DFT results

When InScN2 in R-3m, #166 is calculated with DFT (LDA), the conduction-band effective mass is 0.66 m0.